When MnFeCo3Ni3 [P4mm, #99] is calculated with GGA-PBEsol, the electronic density of states near the Fermi level (within about 0.2 eV) is 1.223 states/eV per atom, the spin polarisation near the Fermi level is -2.05 % and the largest on-site spin moment is 2.644 μB.